Computed values

Crystal; Space group; Case; Functional; Remark; Result; experiment
quartz (SiO₂); P3₁21, trigonal; (10-10)-oriented surface, 11.6 Å slab; GGA-PBE; -; EA 5.0 eV; SiO2 (phase not stated): electron affinity = 0.9 eV
Au1 Pd1; R-3m, rhombohedral; +1% biaxial strain in the (0001) plane ({111} of the parent cubic lattice); GGA-PBEsol; -; "lattice parameter along the a axis 2.846 Å; unit-cell parameter c 13.58 Å"; -
Cd1 Te2 Zn1; R3m, rhombohedral; neutral cadmium-site vacancy (VCd), supercell size: 28 atoms, reference: pure elements; GGA-PBE; -; E_form 2.3 eV; -
delafossite LaCuO2; R-3m; N substituting for O, 1 in 16; GGA-PBE; -; "lattice parameter along the a axis 3.869 Å; unit-cell parameter c 17.05 Å; average nearest-neighbor distance at the doped site 1.757 Å; relative change in mean atomic volume 0.272 %"; -
Ga1 In2 O6 Sc1; R3, rhombohedral; -; RPBE; -; orientationally averaged effective hole mass (harmonic average) 2.034 m_e; -
Se1 Te1 Zr1; P3m1, trigonal; freestanding sheet, thickness of 3 layers; PBE+D3(BJ); doubtful; electron work function 5.0 eV; -
Bi1 Se4 Ta1; Cm, monoclinic; freestanding sheet, 1 layer thick; DFT-LDA; -; electronic density of states near the Fermi level (within about 0.2 eV) 0.278 states/eV per atom; -
AuBiTe4; P2/m; neutral Te vacancy (3-fold site), 24-atom cell, from the pure elements; SevenNet-0 (machine-learned potential); -; E_form 0.3 eV; -
C2 Cr1 Ti1; R-3m, rhombohedral; phosphorus replacing carbon (PC), 1/14 substitution; SevenNet-l3i5 (machine-learned potential); -; energy of substitution -0.9 eV; -
(001)-oriented Ti1 W2 surface; Fmmm, orthorhombic; 13.3 Å slab; GGA-PBE; -; electronic density of states near the Fermi level (within about 0.2 eV) 1.052 states/eV per atom; -
HgZnSSe; R3m; (11-20) surface, 4.1 Å film; PBEsol+D3(BJ)+U; doubtful: it includes the strain energy of another functional's geometry; surface energy γ 0.5 J m⁻²; -
CoO; -; (001) film, about 12 Å thick, with Mg for the outermost Co; GGA-PBEsol; -; "mean nearest-neighbor separation 2.049 Å; separation of the outermost nuclei along the surface normal 10.51 Å; distance from a substituted site to the nearest host atom in the film 2.031 Å"; -